Simulation summary

crystal  symmetry  functional  heat of formation [eV atom⁻¹]
Sn2Sb2O7  C2/m, #12  SevenNet-0 (machine-learned potential)  -1.3